Computed values

Calculations on InGaSSe (#8) with PBE+D3(BJ) yield a volume of 25 Å³ per atom.
With PBE+D3, we obtain for a neutral tin monovacancy (VSn) (site 1 of 2) in SnGe2 (#156) (supercell of 24 atoms) an electronic density of states near the Fermi level (within about 0.4 eV) of 0.257 states/eV per atom.
Calculations on a neutral molybdenum monovacancy (VMo) in SnMoS4 (#187) (biaxially strained by +2.4% in the (0001) plane, cell of 24 atoms) with rev-vdW-DF2 yield a computed gap between the highest occupied and lowest unoccupied levels of 0.000 eV.
With WC, we obtain for Ga2Sc2P3N (I4/mmm) (remark: doubtful: the average over energy may be far from the value at the Fermi level itself, and can even change the other way) an electronic density of states near the Fermi level (within about 0.4 eV) of 0.222 states/eV per atom.